{"compound": "Ag1 Al4 Rh1 Y2", "space_group": "Amm2", "method": "HSE", "calculated energy gap [eV]": 0.00}
{"compound": "Au1 Cu1 Sn1", "space_group": "I4/mmm", "system": "+4.5% uniaxial deformation along [110], cell otherwise fixed", "method": "r2SCAN+SOC", "DOS near EF (about ±0.2 eV) [states/eV per atom]": 0.305, "strain energy per atom [meV/atom]": 13.02, "uniaxial stress (+ tensile, − compressive) [GPa]": 4.516}
{"compound": "Ba4P2ClBr", "space_group": "P2/m", "method": "r2SCAN+D3(BJ)-ATM", "E_form [eV per atom]": -1.96}
{"compound": "Ba1 O4 Sr3", "space_group": "Pm-3m", "system": "(001) in-plane biaxial strain of +2%, no out-of-plane cell relaxation", "method": "HSE", "calculated minimum vertical band gap [eV]": 3.885, "strain energy per atom [meV/atom]": 8.814, "average in-plane stress (tensile positive) [GPa]": 3.651}
{"compound": "C1 Ge1 Sn2", "space_group": "R3m", "method": "LAK", "DOS near EF (about ±0.2 eV) [states/eV per atom]": 0.075}
{"compound": "Ga3 In1 O8 Zn2", "space_group": "R-3m", "method": "GGA-PBEsol", "static εr": 11.8}
{"compound": "TaTiC", "space_group": "P31m", "method": "GGA-PBEsol", "lowest zone-center optical phonon frequency (negative if imaginary) [cm⁻¹]": 120.5, "phonon resistivity ρph perpendicular to c at T = 300 K [uOhm cm]": 97.16, "c-axis ρe-ph at 300 K [uOhm cm]": 85.49, "λep": 0.465, "electron mean free path (EMFP) at 300 K [nm]": 2.861}
{"compound": "Cs1 F5 Pb2", "space_group": "I4/mmm", "method": "optB86b-vdW", "electron band mass [m0]": 0.43}